DFT results

crystal & case & functional & remark & result \\
\hline
reaction TiN* → Ti* + N* on N/Ti-terminated TiN(100) & - & optB88-vdW//rev-vdW-DF2 & this method puts whole depositions too far uphill & reaction energy (each species adsorbed separately) 3.01 eV \\
dimerized Si(100) (2×1) with a monolayer of H, one on each dimer atom & C atom (in C7H7O; bonded to 3 C) of reacted benzaldehyde (turned into C7H7O (with H from the slab, on Si)), surface coverage 0.85 nm⁻² & PBEsol ΔSCF on r²SCAN+rVV10 geometries & not checked against measurements; other products may be lower & core-level C 1s binding-energy shift (relative to C bonded to 3 C in gaseous benzaldehyde) -1.46 eV \\
gas-phase dissociation NtBu⁺ (rearranged) → (CH3)2CN⁺ (rearranged) + CH3 & parent molecule: tert-butylnitrene & ωB97M-V//ωB97X-D3(BJ) & not checked against measurements & dissociation energy at 0 K 0.96 eV \\
O vacancy in amorphous HfO2 stack with Ru(0001) electrodes & N = 10.5×10¹³ cm⁻², 2.2 Å from the electrode's outermost plane at interface 1, site with 3 Hf and 1 Ru bonds & LAK & one site in one model & number of Bader electrons that the electrode gains from the defect 1.00 \\
single Fe atom on freestanding monolayer 1H-MoS2 with a top-and-bottom S pair both substituted by O & - & RPBE on r²SCAN+rVV10 geometries & the same calculation in r2SCAN+rVV10 missed its lab check; a site away from the opening is lower & binding energy (at its deepest site, against the free atom, positive if bound) 1.37 eV; energy relative to an adatom on the pristine sheet (at its deepest site) 0.20 eV \\
one H2O molecule on free-standing nanoporous monolayer h-BN (one six-atom ring removed, 6 rim atoms each terminated by one H) & - & rev-vdW-DF2 on r²SCAN+rVV10 geometries & r2SCAN+rVV10 missed its lab check on the few such cases measured; partly strain, at r2SCAN+rVV10's lattice constant & energy relative to the free gas (at the transition state for passing through) 0.71 eV; barrier to pass through the sheet from its physisorption well 0.92 eV \\
Co(CH2CHCH2)(CO)* → Co(CO)* + CH2CHCH2* on Co/Si-terminated CoSi2(110) & - & r²SCAN+rVV10//rev-vdW-DF2 & the same calculation in rev-vdW-DF2 missed its lab check; a much lower path may exist & activation barrier from the adsorbed reactant 1.34 eV \\
gas-phase dissociation MoO2Cl(OiPr)⁺ → MoO2Cl⁺ + OiPr & - & ωB97M-V//ωB97X-D3(BJ) & not checked against measurements; the ion is at best metastable & dissociation energy at 0 K 3.40 eV \\